DFT results

AgNbO3 in C2/m by DFT (r2SCAN) => ρ_calc 5.53 g cm⁻³, crystal binding energy relative to isolated atoms 5.64 eV/atom [expt.: AgNbO3 (perovskite type): density 6.782 g/cm³ (X-ray cell volume)]
Ba5TeS4 in R-3m by r²SCAN+rVV10 => ρ_calc 4.52 g cm⁻³, signed distance to the hull of all other phases (positive above) 20 meV atom⁻¹, crystal binding energy relative to isolated atoms 4.94 eV/atom
Mn2F5 (manganese fluoride) in P-1 by r²SCAN+U => ρ_calc 3.65 g cm⁻³, signed distance to the hull of all other phases (positive above) -5 meV atom⁻¹ [expt.: Mn2F5 (phase not stated): density 3.93 g/cm³ (powder, X-ray density from the cell, X-ray diffraction)]
ScGe3N5 in P63/mmc by DFT (r2SCAN) => ρ_calc 5.98 g cm⁻³, signed distance to the hull of all other phases (positive above) 312 meV atom⁻¹, crystal binding energy relative to isolated atoms 4.70 eV/atom
V2WO7 (vanadium tungsten oxide) in Imm2 by r²SCAN+U+rVV10 => ρ_calc 5.38 g cm⁻³, signed distance to the hull of all other phases (positive above) 64 meV atom⁻¹ [expt.: V2WO7 (monoclinic, C2): density 5.41 g/cm³ (directly measured, not X-ray)]
ScIrSb (scandium iridium antimonide) in F-43m by DFT (r2SCAN) => ρ_calc 9.49 g cm⁻³, crystal binding energy relative to isolated atoms 5.54 eV/atom, D(E_F) 0.821 per eV per atom
V5Mn4C2 (vanadium manganese carbide) in I4/mmm by DFT-PBEsol => ρ_calc 7.16 g cm⁻³, signed distance to the hull of all other phases (positive above) 42 meV atom⁻¹, D(E_F) 0.57 per eV per atom
Ti2TaO6 (titanium tantalum oxide) in C2/m by r²SCAN+U => ρ_calc 6.42 g cm⁻³, signed distance to the hull of all other phases (positive above) 48 meV atom⁻¹
MoFe3Au3ZnSn in P4mm by DFT (r2SCAN) => ρ_calc 11.88 g cm⁻³, signed distance to the hull of all other phases (positive above) 65 meV atom⁻¹, D(E_F) 0.47 per eV per atom